Relaxed structures from a DFT study of Ruddlesden-Popper Ba4Zr3O10; (001) film at -2% biaxial strain

They can include metastable forms, forms that only their symmetry keeps from distorting, and reference structures, such as a clean host or a free molecule. Many lattices were held, and may come from another functional. Learned potentials proposed many of the starting structures, and made any amorphous part.

A crystal, started in the Ruddlesden–Popper n = 3 structure (Ba4Zr3O10), loosely relaxed in PBEsol while clamped as a (001) film:
{"group": "Ccce", "origin": 2, "cell": {"a": 5.796, "b": 30.503, "c": 5.796}, "sites": [["Ba", "8f", 0, 0.0455, 0.25], ["Ba", "8f", 0, 0.1815, 0.25], ["O", "8c", 0.25, 0.25, 0], ["O", "8f", 0, 0.0416, 0.75], ["O", "8f", 0, 0.1806, 0.75], ["O", "16i", 0.2216, 0.1114, 0.4717], ["Zr", "4b", 0, 0.25, 0.75], ["Zr", "8f", 0, 0.1105, 0.75]]}

A crystal, started in the Ruddlesden–Popper n = 3 structure (Ba4Zr3O10), relaxed in PBEsol while clamped as a (001) film:
{"group": "Cmce", "cell": {"a": 30.527, "b": 5.796, "c": 5.796}, "sites": [["Ba", "8d", 0.0692, 0, 0.5], ["Ba", "8d", 0.2045, 0, 0.5], ["O", "8d", 0.0693, 0, 0], ["O", "8d", 0.2084, 0, 0], ["O", "8f", 0, 0.2134, 0.7134], ["O", "16g", 0.1388, 0.2221, 0.2779], ["Zr", "4a", 0, 0, 0], ["Zr", "8d", 0.1396, 0, 0]]}

A crystal, started in the Ruddlesden–Popper n = 3 structure (Ba4Zr3O10), relaxed in r2SCAN+rVV10 while clamped as a (001) film:
{"group": "Cmce", "cell": {"a": 30.642, "b": 5.811, "c": 5.811}, "sites": [["Ba", "8d", 0.0692, 0, 0.5], ["Ba", "8d", 0.2046, 0, 0.5], ["O", "8d", 0.0693, 0, 0], ["O", "8d", 0.2084, 0, 0], ["O", "8f", 0, 0.2187, 0.7187], ["O", "16g", 0.1387, 0.2293, 0.2707], ["Zr", "4a", 0, 0, 0], ["Zr", "8d", 0.1394, 0, 0]]}

A crystal, started in the Ruddlesden–Popper n = 3 structure (Ba4Zr3O10), relaxed in LDA while clamped as a (001) film:
{"group": "Cmce", "cell": {"a": 30.302, "b": 5.752, "c": 5.752}, "sites": [["Ba", "8d", 0.0693, 0, 0.5], ["Ba", "8d", 0.2047, 0, 0.5], ["O", "8d", 0.0694, 0, 0], ["O", "8d", 0.2085, 0, 0], ["O", "8f", 0, 0.2109, 0.7109], ["O", "16g", 0.1388, 0.2195, 0.2806], ["Zr", "4a", 0, 0, 0], ["Zr", "8d", 0.1395, 0, 0]]}
